cubic nickel monoaluminide (111) on top of trigonal strontium metaantimonate (101̄1) by r2SCAN+rVV10 → shortest distance across 1.72 Å, interface dipole -0.715 eV
tetragonal Cu₂CdGeTe₄(110) contacted by tetragonal zirconium silicon selenide (001) by r2SCAN+rVV10 with HSE06 band edges (remark: this method failed a lab check: a barrier's change between two metals on one substrate) → electron barrier 0.283 eV, hole barrier 0.242 eV
bilayer with magnesium chloride on top of hafnium disulfide by r2SCAN+rVV10 with HSE06 band edges → electron barrier from the lower sheet into the upper 3.13 eV
cubic scandium arsenide (100) on top of orthorhombic Bi₂GeO₅(110), lattice match 2 by r2SCAN+rVV10 → shortest distance across 2.08 Å, interface dipole 1.43 eV
TlIn5S6 (P21/m) by HSE06 → computed least direct gap 1.83 eV, computed band gap with spin-orbit coupling 1.70 eV
BaBi₂O₄ (C2/m, monoclinic) by r2SCAN → volume 22 Å³ per atom
cubic copper(111) on top of orthorhombic SrN₆(113) by r2SCAN+rVV10 (remark: this method failed a lab check: work of separation) → work of separation 0.531 J/m²
In₃AlN₄ (Cm, monoclinic) by HSE06 with spin-orbit coupling where it matters, at 300 K → density-of-states mass of the electrons in HSE06 0.14 mₑ
C2/m Zn2V2O7(110) on C2/c ZrMo2O8(11-1) by r2SCAN+rVV10 → work of separation 1.49 J/m², shortest distance across 1.99 Å, interface dipole -0.256 eV
Sc3SbTe2 (R-3m) by r2SCAN+rVV10 → bulk modulus 71 GPa
silicon(001)/C₄₉-TiSi₂ interface by r2SCAN → interface energy 1.61 J/m²
orthorhombic BaCu₂S₂(001) contacted by cubic vanadium(110) by r2SCAN+rVV10 with HSE06 band edges (remark: this method failed a lab check: a barrier's change between two metals on one substrate) → electron barrier 1.36 eV, hole barrier 0.667 eV